Crystal & Symmetry & Functional & Average electron effective mass [m_0] \\
\hline
LaZrNO₂ & Pmma & PBE & 0.55 \\
Y2Al3BN6 & P3m1 & PBE & 0.25 \\